wurtzite GaN, B_Ga-Ca_Ga pair, charge 0, Cs symmetry, local vibrational mode: the 5th highest of 9, mostly of atoms other than the defect's B, in a phonon gap by r²SCAN => kinetic energy distribution (KED) fraction for the more strongly contributing of 2 N atoms located 1.54 Å from the defect B 0.41, fractional contribution to the kinetic energy of the mode from one nitrogen atom located 1.44 Å from the defect boron 0.34, fraction of the mode's kinetic energy on a nearby Ca atom 0.06, mode kinetic energy fraction on N at 1.54 Å from the defect B atom (lower value of 2 such neighbors) 0.03
ordered Hf0.5Zr0.5O2 (space group Pc), Si_Hf-O_i pair, polar orthorhombic phase, Hf and Zr in alternate (001) planes, charge +2, at a 4-fold site of O, C1 symmetry, local vibrational mode: the 5th highest of 5, mainly a stretch of O-Si by r²SCAN (remark: may lie within the host's longitudinal optical band) => fractional contribution to the kinetic energy of the mode from one oxygen atom located 1.65 Å from the defect silicon 0.41, fractional contribution to the kinetic energy of the mode from one oxygen atom located 1.63 Å from the defect silicon 0.27, KE(defect Si)/KE(mode) 0.12, fractional contribution to the kinetic energy of the mode from one oxygen atom located 1.64 Å from the defect silicon 0.11